Calculated properties

Calculations on CO2-I (at 0.5 gigapascals) with HSE06+D3 yield a calculated band-gap energy of 8.63 eV.

Calculations on MgZnNa4Si2Se8 (space group Amm2) with HSE12s yield a calculated band-gap energy of 2.23 eV.

Calculations on Li4CuBr5 (space group R3m) with HSE12 yield a calculated band-gap energy of 3.85 eV.

With HSEsol, we obtain for LiCd2GaS4 (space group I-4) ((001)-plane biaxial strain: +3%) a calculated band-gap energy of 2.64 eV.

Calculations on FeCo2Cd (space group P4/mmm) with PBEsol+DMFT yield a calculated band-gap energy of 0.00 eV.

Calculations on MgSiB4 (space group Pmmm) with HSE06 yield a calculated band-gap energy of 0.00 eV.

With HSE06, we obtain for YZnAl4 (space group F-43m) (constrained to the YMgAl4 lattice) a calculated band-gap energy of 0.00 eV.

Calculations on C4H10N2S4 (space group P21/c) with HSE06+D3(BJ) yield a calculated band-gap energy of 1.37 eV.

Calculations on C4O6 (space group P21/c) with rVV10 yield a calculated band-gap energy of 3.32 eV.

Calculations on TaMnAl2 (space group P4/mmm) with HSE06 (remark: doubtful: it relaxed to a cell whose proportions differ from the given one's by over 8%) yield a calculated band-gap energy of 0.00 eV.

Calculations on CePt4In (space group F-43m) ((001)-plane biaxial strain: +2%) with r²SCAN yield a calculated band-gap energy of 0.00 eV. In the lab, unstrained CePt4In (cubic, F-43m) shows a band gap of 0 eV (a metal, no gap).

Calculations on ZrSn3Se8 (space group P-3m1) (strained +2.25% in shear between [11-20] and [0001]) with rev-vdW-DF2 yield a calculated band-gap energy of 0.00 eV.